First-principles data

HSE predicts that Ti6FeGa2 in P-62m has a density of states N(E) averaged over approximately EF ± 0.2 eV of 0.798 states/eV per atom.

rMGGAC gives Pd3Se in Cmcm a density of states N(E) averaged over approximately EF ± 0.2 eV of 0.359 states/eV per atom.